hafnium indium carbide MAX phase (P63/mmc), under 12 GPa by r2SCAN meta-GGA -> lattice constant a 3.236 Å, lattice constant c 14.41 Å, density 12.29 g/cm³, mean distance to the nearest neighbour 2.429 Å, shortest distance from Hf to its first shell of neighbours 2.228 Å, longest distance from Hf to its first shell of neighbours 2.228 Å [experiment: Hf2InC (MAX phase, P63/mmc) at ambient pressure: a = 3.3, c = 14.73 Å; Hf2InC (P63/mmc) at ambient pressure: density = 11.57 g/cm³ (theoretical density from lattice parameters)]
orthorhombic Ca2Pt2Sn (Immm) by HSE06 hybrid DFT -> energy of formation -1.0 eV per atom